Calculated properties

Within r²SCAN+rVV10, Ba3GeO (Pnma, #62) is found to have a mean atomic volume of 30 Å3/atom.

ordered Sn0.5Si0.5N (Ima2, #46) was studied in PBEsol, where its mean atomic volume equals 13 Å3/atom.

Within r²SCAN, the Ti-Cu-Ga compound Ti2Cu3Ga (P2/m, #10) is found to have a mean atomic volume of 14 Å3/atom.

the U-Os-Al compound U2OsAl3 (P63/mmc, #194) was studied in mBEEF (remark: doubtful), where its mean atomic volume equals 17 Å3/atom.

Within HSE06, K2RbAuBr2 (potassium rubidium gold bromide) (Imm2, #44) is found to have a mean atomic volume of 40 Å3/atom.

the Ca-Pd-Ga compound Ca2Pd6Ga (C2/m, #12) was studied in PET-OMAD-S (machine-learned potential), where its mean atomic volume equals 18 Å3/atom.

Within r²SCAN+SOC, La4Ru4SnGeSi2 (I4mm, #107) is found to have a mean atomic volume of 23 Å3/atom.

the Nb-Ni-In compound NbNi6In (P4/mmm, #123) was studied in MACE-MPA-0 (machine-learned potential), where its mean atomic volume equals 13 Å3/atom.

BaSrAg4Sn2S4Se4 (P2) was studied in r²SCAN, where its mean atomic volume equals 26 Å3/atom.

Be2Ge2PSbAs2 (C2) was studied in PBEsol, where its mean atomic volume equals 20 Å3/atom.

CaMnRuGe2 (calcium manganese ruthenium germanide) (I-4m2, #119) was studied in PET-OMat-S (machine-learned potential), where its mean atomic volume equals 18 Å3/atom.

Within PBEsol, Ba2HfZrSn4O14 (C2, #5) is found to have a mean atomic volume of 16 Å3/atom.